DFT results

the gas-phase dissociative electron attachment e⁻ + SbHF → SbH⁻ + F by ωB97M-V//ωB97X-D3(BJ) (remark: not checked against measurements) → thermochemical threshold at 0 K 2.95 eV
dehydrated amorphous SiO2 with 1.4 free OH groups per nm² and strained, exposed Si atoms, reaction HfCl4 → HfCl3* + Cl* (opening one of the surface's Si-O bonds), 1.45 nm² supercell by r²SCAN+rVV10 (remark: this method missed its lab check on barriers; a higher saddle may lie on the way; one patch of a glass that a learned potential made; the slab has a lower form) → activation barrier from the adsorbed state 0.24 eV, apparent activation energy relative to the separated reactants -0.98 eV
melt-quenched amorphous InGaZnO4 (quench rate 270 K/ps), O atom (bonded to 1 In and 3 Zn; 3.80 Å from the defect) at interstitial H (charge -1; as a hydroxyl; nearest metals Ga at 2.4 Å, In at 2.5 Å, Zn at 2.6 Å, In at 2.7 Å and Zn at 2.7 Å) by r²SCAN (remark: not checked against measurements; a learned potential made the glass; it may ionize in a larger cell; metals trap two of the electrons, and in HSE06 such forms are almost never as stable as charge +1; includes a lasting rearrangement of the glass; without the cell's charged background, about 0.2 eV higher per unit of positive charge; with the core hole its sign may differ) → initial-state ΔBE(O 1s) vs. the O mean in the defect-free film 0.01 eV, initial-state O 1s core-level binding energy shift relative to the same atom in the defect-free structure 0.06 eV
amorphous HfO2 with 6.7 OH/nm², butyl(dimethylamino)dimethylsilane adsorbed, 1.19 nm² supercell by r²SCAN+rVV10 (remark: crowded by its periodic images; one patch of a glass that a learned potential made) → d(N_ads–Hf_surf), shortest 2.69 Å, maximum relative elongation of the molecule's Si–N bonds on adsorption 5 %, net molecular charge in the adsorbed state (Bader partitioning) 0.02 e
N2 adsorption on Si(100)-2×1 with a single H on each atom of every dimer, adsorbed as the whole molecule, 0.85 per square nanometre by r²SCAN+rVV10 → shortest nonbonded N···H distance between adsorbate N and surface H 2.94 Å, largest change in N–N bond distance upon adsorption 0.001 Å
SiH3CH3 on the Ni/Si-terminated NiSi(010) surface (b < a < c setting) by rev-vdW-DF2 → ΔE_ZPE upon adsorption 0 eV, q_ads (Bader) -0.02 e, work function shift on adsorption at 1 adsorbate per 1.16 nm² -0.33 eV, highest harmonic vibrational frequency of the adsorbate 3020 cm-1
the reaction SiCl2I2* → SiClI2* + Cl* on Si-terminated NiSi2(111) by harmonic transition-state theory on RPBE//rev-vdW-DF2 (remark: a lower path, on which other bonds change too, may exist; the reactant is unbound in this method, so this means little) → log₁₀ of the forward rate constant kf (s⁻¹) at 200 °C 3.9, log₁₀ of the forward rate constant kf (s⁻¹) at 300 °C 5.6, log₁₀ of the forward rate constant kf (s⁻¹) at 400 °C 6.8
antiferrodistortive strontium titanate, point defect Al_Ti, charge +1, spin 1, about C1 symmetry, nucleus: O with 1 Al at 1.94 Å, 1 Ti at 2.15 Å and 3 Sr at 2.75 to 2.82 Å, with the most spin, mean of 2 alike by HSE06 (remark: some of the distortion may be the host's own) → isotropic ¹⁷O HFCC -19.5 MHz, ¹⁷O dipolar hyperfine coupling T (A∥ = a_iso + 2T) -54.5 MHz, ¹⁷O quadrupole coupling constant -13.0 MHz, EFG asymmetry (Vxx − Vyy)/Vzz 0.29, local spin population from Voronoi analysis 0.722 electrons, s contribution to the site's PAW-sphere spin magnetisation 0.010 electrons
gaseous NH2SiH2NHSiH2F by ωB97X-D3(BJ) → electric dipole moment 1.09 D
intermetallic Mo3Al (Pm-3n), oxygen atoms inserted at random interstitial positions, concentration of 6.2 per 100 host sites, no thermal vibrations, isotropic average by PBEsol + Kubo-Greenwood (remark: not checked against measurements) → ρ0 103 μΩ·cm, residual electrical resistivity normalized by defect concentration 16 μΩ cm per % of sites
an adatom of Ti on free-standing monolayer WS2 (2H) under 4% biaxial tension by HSE06 (remark: such values missed their lab check) → (0/+) level relative to the valence band maximum 0.67 eV, (0/+) level's depth below the conduction band minimum 0.71 eV, (+1/0) charge transition level relative to the vacuum level -5.21 eV
clean ruthenium (0001) surface, bis(cyclopentadienyl)ruthenium adsorbed on a full inhibitor layer of aniline (bound by aniline → C6H6N* + ½ H2; 1.9 per nm²), 1.57 nm² supercell by r²SCAN+rVV10 (remark: not checked against measurements) → non-dissociative adsorption energy (negative if bound) -0.93 eV
reaction ZrCl4* + Si* → ZrCl3* + SiCl* on Si-terminated ZrSi2(021) (axes c < a < b) by r²SCAN+rVV10//rev-vdW-DF2 (remark: this method puts whole depositions too far uphill) → reaction energy at infinite separation of the adsorbed species -0.37 eV
Gd in place of Hf at the head-to-tail 90° domain wall on (011) in polar orthorhombic (Pca21) HfO2, a twin that exchanges b and c, by the operation (a,c,b), charge -1, defect at (0, 0, 0) of the non-polar parent's cell, one defect per 74 Å² of wall, wall moving with oxygen staying in its cation tetrahedron by r²SCAN on r²SCAN+rVV10 geometries (remark: not checked against measurements) → Eb of the pristine domain wall (same wall area) 0.064 eV
e + Hf(NH2)4 → NH2 + Hf(NH2)3+ + 2e (dissociative ionization, gas phase) by r²SCAN-D4//ωB97X-D3(BJ) (remark: not checked against measurements) → thermochemical threshold at 0 K 10.18 eV
aluminum bromide (P21/c) by rev-vdW-DF2 (remark: on a k-mesh that can miss the band edges) → computed energy band gap 3.8 eV
am-Ru50Zr50, non-spin-polarized DFT, bonding tolerance of 0.45 Å on the covalent radii sum by r²SCAN (remark: a learned potential made the glass) → mean Ru–Ru separation of neighbouring atoms 2.94 Å, mean Ru–Zr bond distance 2.89 Å, mean Zr–Zr separation of neighbouring atoms 3.38 Å
gaseous Si(GeH3)(OMe)3⁻, doublet, anion of: (germyl)trimethoxysilane by ωB97X-D3(BJ) (remark: the ion is at best metastable) → minimum Hirshfeld spin population on a single methoxide ligand 0.02, highest Hirshfeld spin density on a single methoxy group 0.13
GeH4 adsorbed on a bare RuAl(110) slab, coverage 1.00 per nm², reacted: split into GeH2 (on Ru) and 2 × H (on Ru), 2 Ge-H bonds opened by r²SCAN+rVV10 → dispersion component of the adsorption energy from the nonlocal correlation functional -0.28 eV
baddeleyite-type TiO2 with 5 Hf for Ti in 8 formula units, one SQS supercell, lattice and ions fully relaxed by HSE06 on r²SCAN+rVV10 geometries (remark: not checked against measurements; these methods wrongly put other TiO2 phases below rutile; the baddeleyite-type cell's phonons weren't tested) → ΔE_tot w.r.t. the rutile-type phase 8.8 meV per formula unit
reaction hfac* + O* → CF3C(O)CC(CF3)O* + OH* on Rh(111), hfac: hexafluoroacetylacetonate by optB88-vdW//rev-vdW-DF2 (remark: the same calculation in rev-vdW-DF2 missed its lab check) → activation energy relative to the separately adsorbed reactants 1.42 eV
D024 HfPd3 (P63/mmc), relaxed using the r2SCAN functional by r²SCAN + Boltzmann transport with a constant mean free path (remark: not checked against measurements) → transverse orbital magnetoresistance Δρ/ρ at Bλ = 100 T nm (averaged over three axes) 0.81 %, transverse orbital magnetoresistance Δρ/ρ at Bλ = 1000 T nm (averaged over three axes) 37 %, longitudinal orbital magnetoresistance Δρ/ρ at Bℓ = 100 T nm, averaged over three axes 0.13 %, longitudinal orbital magnetoresistance Δρ/ρ at Bℓ = 1000 T nm, averaged over three axes 3.3 %
vapor-phase elimination of atomic Cl from TaF4Cl to give TaF4 by ωB97M-V//ωB97X-D3(BJ) (remark: not checked against measurements) → BDE at 0 K 4.24 eV
Ia-3 phase of In2O3 with aluminum incorporated at 3.12% of its indium sites (9.5×10²⁰ dopants per cm³), periodic array of neutral dopants, site beside 6 O, at the undoped r2SCAN lattice, a competing form, moved to the site beside 6 O, site symmetry 2 by r²SCAN (remark: not checked against measurements) → energy relative to the preferred form with site symmetry -3 0.22 eV, mean bond distance between the aluminum atom and its first neighbours 2.007 Å, d_min(Al–NN) 1.943 Å, maximum Al–ligand bond length 2.066 Å, off-centre displacement of aluminum 0.00 Å